{"compound": "ordered Hf0.75Zr0.25N", "space_group": "I4/mmm", "method": "WC", "N(E) within ~0.4 eV of E_F [states/eV per atom]": 0.310}
{"compound": "Sn2Si4C3Ge3", "space_group": "P3m1", "system": "neutral Sn-on-Si antisite (site 1 of 4), 36-atom cell", "method": "SCAN", "N(E) within ~0.4 eV of E_F [states/eV per atom]": 0.105}
{"compound": "ordered Ta0.75Nb0.25SiC2", "space_group": "I-4m2", "system": "neutral Si-on-Ta antisite defect (Si_{Ta}) (site 2 of 2), 32-atom cell", "method": "r2SCAN+rVV10", "N(E) within ~0.4 eV of E_F [states/eV per atom]": 0.467}
{"compound": "Ba3ZrNb2O9", "space_group": "P-3m1", "method": "AM05", "N(E) within ~0.4 eV of E_F [states/eV per atom]": 0.223}